Calculated properties

DFT-HSE06 run on calcium copper iridium oxide (Ca3CuIrO6) (C2/c), (11-1) slab, top layer Ca, then CaO2, from the bulk band edges finished: electron affinity = 2.12 eV
DFT-r2SCAN run on Ga2SeSi (I-42d), (110) slab, top layer Ga, then SiSe, from the bulk band edges finished: electron affinity = 3.84 eV